compound & symmetry & case & theory & volume [Å³ per atom] \\
\hline
AgNi$_2$Sn$_4$ & R$\bar{3}$m & - & optPBE-vdW & 21 \\
Ag$_4$AlAu$_4$ & Cm & +1% biaxial strain parallel to (001) & GGA-PBEsol & 17 \\
N$_3$ScSn$_2$ & P$\bar{3}$m1 & - & GGA-PBEsol & 13 \\
CsIrF6 & R-3m & - & GGA-PBEsol & 18 \\